diffusion of the pair of substitutional S and a vacancy on Ru sites along the Σ9 (221)[1-10] symmetric tilt grain boundary in CsCl-type RuAl by RPBE (remark: not checked against measurements; the defect's lowest form includes an antisite, and might come apart) -> energy change on moving the defect from bulk RuAl to the boundary (negative if energetically favourable) -1.85 eV
diffusion of the Al self-interstitial along the coincidence interface of RuAl(110) with O-terminated α-quartz SiO2(0001), matched at 10:6 surface cells, rotated by 0°, SiO2 strained by 1.1% and -1% by DFT (r2SCAN) (remark: this method missed its lab check; an idealized interface; the host has moments that may be an artifact; not relaxed in its magnetic state; the defect's lowest form includes an antisite, and might come apart; the interface was relaxed in a higher electronic state) -> energy change on moving the defect from bulk RuAl to the boundary (negative if energetically favourable) -5.38 eV